Computed values

PET-MAD-S 1.6+D3(BJ) (machine-learned potential) gives InB5N3Sb3 (C2) a formation enthalpy of 0.19 eV per atom. r2SCAN gives Sc2SeTe2 (Cm) (remark: doubtful: it includes the strain energy of another functional's geometry) a formation enthalpy of -1.35 eV per atom. WC gives Al1 Bi1 La2 O6 (#123) (remark: doubtful: it includes the strain energy of another functional's geometry) a formation enthalpy of -2.41 eV per atom. PBE+U predicts that F6 Fe1 In1 K2 (#225) has a formation enthalpy of -2.68 eV per atom. PBE gives Ga4 In1 P2 Sb3 (#160) (remark: doubtful: it includes the strain energy of another functional's geometry) a formation enthalpy of -0.18 eV per atom. PET-MAD-S 1.6 (machine-learned potential) gives Mo3 S8 Ta1 (#187) (remark: doubtful: it includes the strain energy of another functional's geometry) a formation enthalpy of -1.04 eV per atom. PBE predicts that Ti4InAlC2 (P-6m2) has a formation enthalpy of -0.74 eV per atom. SCAN gives Au1 In1 Sb2 (#156) (remark: doubtful: it includes the strain energy of another functional's geometry) a formation enthalpy of -0.03 eV per atom. PBE+U gives Ag4 Fe2 K2 O5 (#14) a formation enthalpy of -0.89 eV per atom. PBEsol gives Pb3 S1 Se2 Sn1 Te1 (#42) a formation enthalpy of -0.45 eV per atom. PET-OMat-S (machine-learned potential) predicts that PdNiGe2 (P21/m) has a formation enthalpy of -0.35 eV per atom. PBEsol predicts that Ag1 Cl2 Cu1 (#115) has a formation enthalpy of -0.40 eV per atom. PET-OMAD-S (machine-learned potential) predicts that Al2 Mo1 (#69) has a formation enthalpy of -0.06 eV per atom. PBE gives B2 N1 P1 (#115) a formation enthalpy of -0.27 eV per atom. LDA predicts that Hf1 Nb1 Se4 (#10) (remark: doubtful: it includes the strain energy of another functional's geometry) has a formation enthalpy of -1.07 eV per atom. PBE predicts that SnGeSiO6 (P2) has a formation enthalpy of -1.81 eV per atom. LDA predicts that B1 Sb2 Sc1 (#156) has a formation enthalpy of 0.17 eV per atom. PET-OMAD-S (machine-learned potential) predicts that Sc3 Ta2 (#156) has a formation enthalpy of 0.18 eV per atom. WC predicts that CaCu5-type YCu₅ (#191) (remark: doubtful: it includes the strain energy of another functional's geometry) has a formation enthalpy of -0.20 eV per atom. r2SCAN gives Co3PdGeSi3 (R3) (remark: doubtful: it includes the strain energy of another functional's geometry) a formation enthalpy of -0.28 eV per atom. LDA predicts that Ge2 Sn1 Te3 (#8) has a formation enthalpy of -0.12 eV per atom. PBE+D3 predicts that Cd3 S1 Se1 Te1 (#156) has a formation enthalpy of -0.54 eV per atom. LDA predicts that C1 Pb1 Sn1 Ti1 (#25) has a formation enthalpy of 0.41 eV per atom. PBEsol gives Nd2 O6 V1 Zn1 (#123) a formation enthalpy of -2.65 eV per atom.